Simulation summary

Crystal  Space group  System  Functional  Result  lab value
AgGaSe2O8  C2/m  +1.2% uniaxial strain along [001]  TPSS  calculated direct band gap 1.689 eV  -
trigonal CdAg₃KC₆N₆  P312  under biaxial strain of +1.5% in the (0001) plane, other dimensions fixed  PBE0  calculated direct band gap 4.415 eV  -
tetragonal NbTl₂O₃F  I4mm  -1.5% strain along [100], no Poisson relaxation  HSE06  calculated direct band gap 3.624 eV  -
tetragonal HgZnCuBSe₄  I4̄  -  PBEsol  calculated direct band gap 0.287 eV  -
Bi2S3  P31c  +0.8% biaxial strain in the (0001) plane  MN12-SX  calculated direct band gap 1.883 eV  Bi2S3 (Pnma): smallest direct gap 1.7 eV (electrodeposited film)
rhombohedral Zn₄CdMg₂O₇  R3m  -4.5% [0001] uniaxial strain  PBEsol  calculated direct band gap 0.539 eV  -
hexagonal PbRbGeO₃F  P6̄m2  -  HSE06  calculated direct band gap 4.370 eV  -
rhombohedral Mg₃HgS₄  R3m  -  HSE06  calculated direct band gap 2.273 eV; harmonic average of the effective mass of holes over crystal directions 0.496 m0  -